Simulation summary

| Formula | Space group | Case | Theory | Result | experiment |
|---|---|---|---|---|---|
| pseudobrookite-type Ti2MgO5 | - | +1% equibiaxial strain in (001) | rigid-ion Morse (force field) | energy relative to the unstrained cell 2.443 meV/atom; mean in-plane stress, positive in tension 3.311 GPa | - |
| MoWO6 | #38 | uniaxially strained by +1.5% along [010] | PET-OMat-S (machine-learned potential) | volume 14 Å³ per atom | - |
| rock-salt TiN | Fm-3m | - | PBE | density of states within about 0.2 eV of the Fermi level 0.424 states/eV per atom; mean Fermi velocity 7.050 10⁵ m/s; shear modulus (Hill average) 183.2 GPa; Young's modulus (Hill average) 450.5 GPa; elastic constant C11 576.8 GPa; elastic constant C12 128.0 GPa | shear modulus = 173 GPa (Brillouin scattering), Young's modulus = 440 GPa, C11 = 625 GPa (cubic), C12 = 165 GPa (cubic) |
| NiHgPb4 | I422 | - | PET-OMat-S (machine-learned potential) | volume 26 Å³ per atom | - |